Calculated properties

Pca2_1 HfO2 (001) slab in vacuum (6 cation layers), bulk P ∥ c, 2 HF/face taken up in a 26 Å² cell, P+ and P− faces as cut / one-shot HSE06 on r2SCAN+rVV10 orbitals and geometries (remark: not checked against measurements) / relative energy of the parent bulk polymorph, referenced to bulk monoclinic P21/c 71.9 meV per cation
a free-standing (100) film of 2 cation layers cut from polar orthorhombic (Pca21) ZrO2, polar axis c, bare / HSE06 on r2SCAN+rVV10 geometries (remark: not checked against measurements) / relative energy of the parent bulk polymorph, referenced to bulk monoclinic P21/c 62.7 meV per cation
a free-standing (001) film of 6 cation layers cut from tetragonal (P42/nmc) Hf0.5Zr0.5O2, indexed on a 3.6 × 3.6 × 5.2 Å cell, Hf and Zr in alternate planes, 2×1 cell, bare / LDA on r2SCAN+rVV10 geometries (remark: not checked against measurements) / relative energy of the parent bulk polymorph, referenced to bulk monoclinic P21/c 84.5 meV per cation